Calculated properties

Ge2VBiS5 (P3m1, no. 156), at a pressure of 3 GPa; r²SCAN+rVV10; largest spin moment on one atom: 1.929 μB
BaSrF4 (P4/nmm, no. 129), ε_biax = +1% in the (001) plane, all other strains zero; PBEsol; static dielectric constant: 8.4
NaLaSn2O6 (I-42m, no. 121); BLYP; calculated band gap: 0.97 eV
IrNiGe2 (P2_1/m, no. 11); PBE (remark: doubtful: it includes the strain energy of another functional's geometry); formation energy: -0.32 eV per atom
Sn3Ge5S3Se5, sheet; PBE; lattice constant a: 3.928 Å; lattice constant b: 9.031 Å; mean distance to the nearest neighbour: 2.559 Å; height between the outermost atoms: 8.498 Å
Mo4AlC3 (P63/mmc); rSCAN (remark: doubtful: it includes the strain energy of another functional's geometry); formation energy: -0.08 eV per atom
bismuth tellurochloride, 2D sheet, uniaxially strained by -1.6% along a shortest lattice vector; PBE (remark: doubtful); electron affinity: 3.87 eV
rubidium bromide (Fm-3m, no. 225), with the lattice vectors of KBr; r2SCAN; calculated band gap: 5.28 eV [measured: unstrained RbBr (Fm-3m): band gap 7.7 eV (single crystal)]
KBiTi2O6 (Fm-3m, no. 225), at a pressure of 6 GPa; revPBE (remark: doubtful); hole mass (harmonic mean over directions): 1.361 m_e
BaAl2HfO6 (R32, no. 155); RPBE; mean electron effective mass: 0.57 electron masses
Hg2Cd3S4Se (R3m, no. 160); PET-MAD-S 1.6 (machine-learned potential); formation energy: -0.58 eV per atom
RbBe2BO3F2 (R32, no. 155), -2% uniaxial strain parallel to [0001]; PBEsol; mean transverse strain: 0.153 %
Gd2MnCoPb2 (P-4m2, no. 115); r2SCAN; density of states at the Fermi level: 0.613 states/eV per atom; spin polarisation near the Fermi level: -50.42 %; largest spin moment on one atom: 7.074 μB
ZrSnHf2Si4O16 (Immm, no. 71), (001)-plane biaxial strain: -3.6%; PBE; longest distance from Hf to its first shell of neighbours: 2.047 Å; strain normal to the (001) plane: 2.826 %
Sn2SeTe, 2D sheet, in-plane ε_xx = ε_yy = +1%; r2SCAN (remark: doubtful: the k-points may have missed a band edge, or a crossing of bands); mean electron effective mass: 0.12 electron masses
Ca2ZrHfO6 (P4/mmm, no. 123); SevenNet-l3i5 (machine-learned potential) (remark: without LO-TO splitting); highest zone-center phonon frequency: 839 cm⁻¹
HZO (P-4m2, no. 115); PBE0@PBE; calculated smallest direct gap: 7.109 eV
Al2AsSb (P-4m2, no. 115); PBE+D3; transverse speed of sound in a polycrystal: 2.935 km/s; elastic Debye temperature: 326.7 K
HfTi3NbN5 (I4mm); LAK; volume: 10.5 Å³ per atom
Pb3Sn3STe5 (Pmmm, no. 47), +1.5% uniaxial strain parallel to [001]; r²SCAN+rVV10; volume: 31.9 Å³ per atom
zinc germanium nitride (P3m1, no. 156); PBEsol; lowest optical phonon at the zone centre (negative if imaginary): 116.4 cm⁻¹
CdPTe3 (C2/m, no. 12); PBE+D3(BJ) (remark: doubtful); hole mass (harmonic mean over directions): 0.411 m_e
Zn3S2Se (Imm2), -2% biaxial strain in the (010) plane; PBEsol; static dielectric constant: 9.2
cubic perovskite SRO; PBEsol; density: 6.577 g/cm³; mean distance to the nearest neighbour: 2.117 Å; lattice constant a: 3.910 Å; mean distance from the Ru site to its 6 nearest neighbours: 1.955 Å [measured: SrRuO3 (orthorhombic perovskite, Pnma): density 6518 kg/m³, or 6.518 g/cm³]